DFT results

Q: What does DFT-HSE06 give for an As atom (bonded to 1 Al at 2.47 Å, 1 As at 2.55 Å, 1 Ga at 2.55 Å and 1 In at 2.75 Å; 2.5 Å from the defect's centre; 1.1 Å into the In0.5Ga0.5As from the interface) at an As dangling bond (backed by one Al, one Ga and one In) (charge +1; 0.9 Å into the In0.5Ga0.5As from the interface) in a stack of Al2O3/In0.5Ga0.5As(001) stack (As-terminated substrate) (remark: one small model of the interface; the alloy is an ordered stand-in; atoms move off their sites; the defect has rebonded away from its first site)?
A: The intrinsic-atomic-orbital (IAO) charge of As (ground state) is -0.14 e.

Task: estimate the DFT-HSE06 result for an added As atom (bonded to 3 Si at 2.42 to 2.46 Å; 0.6 Å into the Si0.75Ge0.25 from the interface) at a Si dangling bond (backed by three Si) with As in place of the Si (charge 0; 0.6 Å into the Si0.75Ge0.25 from the interface) in a stack of SiO2 on Si0.75Ge0.25(001) strained to Si (remark: one small model of the interface; the alloy is an ordered stand-in).
Answer: intrinsic-atomic-orbital (IAO) charge of As (ground state) -0.16 e

Q: What does DFT-HSE06 give for an As atom (bonded to 4 In at 2.67 to 2.91 Å; 1.7 Å into the InAs from the interface) in a stack of Al2O3/InAs(001) stack (In-terminated substrate) (remark: one small model of the interface)?
A: The intrinsic-atomic-orbital (IAO) charge of As (ground state) is -0.28 e.